First-principles data

compound, space group, method, electron work function [eV]
ScIr2In(110), "P4/mmm, No. 123", r2SCAN, 4.29